Simulation summary

ZnAgY<sub>2</sub>As<sub>2</sub>O<sub>2</sub> (P-4m2, no. 115) by r2SCAN => Y 4d PDOS at E<sub>F</sub> (states/eV/Y atom) 0.057, Ag 4d PDOS at E<sub>F</sub> (states/eV/Ag atom) 0.12, Zn 3d PDOS at E<sub>F</sub> (states/eV/Zn atom) 0.014, As 4s PDOS at E<sub>F</sub> (states/eV/As atom) 0.010, As 4p PDOS at E<sub>F</sub> (states/eV/As atom) 0.53, O 2p PDOS at E<sub>F</sub> (states/eV/O atom) 0.019
ZnSeO<sub>3</sub>·H<sub>2</sub>O (P2<sub>1</sub>/c, no. 14) by r²SCAN+rVV10 => Pugh's ductility index (B/G) 1.50, longitudinal sound velocity v<sub>L</sub> 4.06 km s⁻¹, transverse wave speed c<sub>T</sub> 2.41 km s⁻¹, mean sound velocity v<sub>m</sub> 2.67 km s⁻¹, characteristic Debye temperature Θ 360 K, lower limit of lattice thermal conductivity 1.0 W/m-K
C<sub>11</sub>H<sub>8</sub>Br<sub>2</sub>N<sub>4</sub> (Cc, no. 9) by r²SCAN+rVV10 shifted to the HSE06 gap => calculated optical absorption onset relative to E<sub>g</sub> 0.00 eV, direct-transition absorption onset at α = 10 × 10⁴ cm⁻¹ 2.74 eV, direct optical absorption coefficient α at λ = 589 nm 0.00 per μm, ideal PCE at 0.5 μm absorber thickness (direct transitions only) 8.5 %
monoclinic InPO<sub>4</sub>·2H<sub>2</sub>O by r2SCAN => In-site V<sub>zz</sub> -2.66 ×10²¹ V/m², quadrupole asymmetry parameter for indium 0.66, In quadrupolar coupling magnitude 49.7 MHz, highest nuclear quadrupole resonance frequency of indium 7.99 MHz, P-site V<sub>zz</sub> -0.189 ×10²¹ V/m², quadrupole asymmetry parameter for phosphorus 0.89
BeZnSe<sub>2</sub> (Cm, no. 8) by r2SCAN => mean atomic volume 20 Å^3/atom
VIn<sub>2</sub>MgO<sub>6</sub> (P1, no. 1) by r²SCAN+U => CBM effective mass 2.40 mₑ
Ca<sub>2</sub>SrBa (F-43m, no. 216) by r2SCAN => K<sub>0</sub> 13 GPa
RaB<sub>2</sub>F<sub>8</sub> (C2/m, no. 12) by r2SCAN => 2p-projected electron count per B site in the occupied bands 0.8, centre of gravity of the occupied B 2p states with respect to the top of the valence band -4.08 eV, 2p-projected electron count per F site in the occupied bands 5.6, centre of gravity of the occupied F 2p states with respect to the top of the valence band -1.88 eV